Formula, Space group, System, Theory, Remark, Result
Na₂LiRhH₆ (sodium lithium rhodium hydride), #225, "(110) face, 5.1 Å film", PBEsol, -, calculated E_g^dir 3.096 eV
Co3Si, Pmmn, "(100) surface, 4.0 Å film", PBEsol, -, total magnetic moment per atom 1.0 μ_B/atom
SrPb₂Ti₃O₉ (strontium lead titanium oxide), #6, -, evGW0@r2SCAN, -, calculated largest eigenvalue gap in the neighborhood of the Fermi level 4.333 eV; calculated E_gap (HOMO-LUMO) 4.333 eV
TaNb₂Mo₅ intermetallic, #139, -, PET-MAD-S 1.6 (machine-learned potential), -, compression modulus 165 GPa
TaMo3Se6Te2, P-6m2, "In substituting for Mo (site 2 of 2), 16.7% In", HSE06, -, "near-Fermi-level density of states (DOS, window half-width ≈ 0.4 eV) 0.281 states/eV per atom"
Co8P8Te5Se3, P1, -, HSE06, -, θ_D^el 510.6 K
TaPt5, C2/m, -, r2SCAN+SOC, doubtful: it includes the strain energy of another functional's geometry, E_form -0.5 eV per atom
ordered In₀.₇₅Ga₀.₂₅As, #156, "germanium-for-gallium substitution, 1 in 4", PBEsol, "doubtful: the moment doesn't fit the electron count, so bands are partly filled on this k-mesh", net spin magnetisation per cell 0.660 μB; maximum local spin moment 0.103 μB